Computed values

Crystal  Space group  Case  Theory  Remark  Result
monoclinic ZrO₂  P2₁/c, #14  point defect N_O, on the 4e site with 3 Zr + 1 O neighbours at a mean 2.21 Å  DFT (r2SCAN)  the spin is unsure  no. of unpaired electrons for defect charge +5 0.0; no. of unpaired electrons for defect charge +4 1; no. of unpaired electrons for defect charge +2 1; no. of unpaired electrons for defect charge 0 1; no. of unpaired electrons for defect charge -1 0.0; m_loc(N), q = +4, PAW-sphere projection 0.38 μ_B
α-Si₃N₄  -  point defect Asᵢ  DFT (r2SCAN)  the spin is unsure; a lower state may be missing  no. of unpaired electrons for defect charge -3 0.0; m_loc(As), q = +2, PAW-sphere projection 0.42 μ_B; m_loc(As), q = 0, PAW-sphere projection 0.39 μ_B; m_loc(As), q = -2, PAW-sphere projection 0.37 μ_B